Simulation summary

Ba2PdGe3 in P6/mmm; DFT (r2SCAN); magnetic moment: 0.00 μB/atom
HfTaTl5Te in P4/nmm; r2SCAN+rVV10; magnetic moment: 0.00 μB/atom
Mg2RuH4 in Cmcm; DFT (r2SCAN); magnetic moment: 0.00 μB/atom
disodium trithiocarbonate (Na2CS3) in P-62m; DFT (r2SCAN); magnetic moment: 0.00 μB/atom